Task: estimate the transition-state theory on rev-vdW-DF2//r2SCAN+rVV10 (no better than guessing on published processes) result for the initial uptake of Hf(NO3)4 after the inhibitor acetic acid (100 Pa; a layer with a one-molecule gap in each cell wherever it stays) on bare W(110) vs. amorphous Si<sub>3</sub>N<sub>4</sub>, NH<sub>2</sub> and NH densities 4.3 and 4.3 nm⁻² (precursor at 10 Pa) (remark: this method missed its lab check on sticking probabilities; first steps on ideal surfaces, not a film's selectivity; one patch of a glass that a learned potential made; the limits are for a further step that takes 1 s or no time; the slab has a lower form; this approach missed its lab check on selectivity; uptake on W(110) is rough).
Answer: lower bound on log10 of the ratio of uptake rates, W(110) to Si<sub>3</sub>N<sub>4</sub>, at 350 °C 7.6 and upper limit of the log10 uptake-rate ratio W(110)/Si<sub>3</sub>N<sub>4</sub> at 350 °C 9.0